[ωB97M-V with measured sublimation enthalpies] reaction MoOF4(g) + 3 HCOOH(g) → Mo(s) + 3 CO2(g) + H2O(g) + 4 HF(g) (remark: this method missed its lab check): ΔrH(298 K) = -0.68 eV
[CCSD(T) with measured sublimation enthalpies] the reaction Ru(dmpd)2(g) + 7 N2H4(g) → Ru(s) + 14 HCN(g) + 18 H2(g), dmpd: 2,4-dimethylpentadienyl: ΔrH(298 K) = 10.55 eV
[CCSD(T) with measured sublimation enthalpies] reaction Rh(hfac)(CO)2(g) + 5/2 chd(g) → Rh(s) + 5/2 C6H6(g) + 2 CF3CHO(g) + 2 CO(g) + CH4(g), chd: 1,3-cyclohexadiene, hfac: hexafluoroacetylacetonate: ΔrH(298 K) = -0.33 eV
[CCSD(T) with measured sublimation enthalpies] reaction Ir(C2H4)2Cp(g) + 9/2 N2H4(g) → Ir(s) + 9 HCN(g) + 11 H2(g): ΔrH(298 K) = 5.51 eV